According to r²SCAN, Sr4InBi (space group Pmmn) has a density ρ of 4.96 g/cm^3.
According to r²SCAN, La2TiNbN5 (space group Cmc21) has a density ρ of 6.46 g/cm^3.
At the r²SCAN level, Mg3Au2Zn2P4 (space group P-3m1) shows a density ρ of 6.02 g/cm^3.
According to r²SCAN, BiAsO3 (space group P21/c) has a density ρ of 6.84 g/cm^3.